Calculated properties

WSi (P213) was studied in r²SCAN, where its centre of the filled W d states equals -3.21 eV.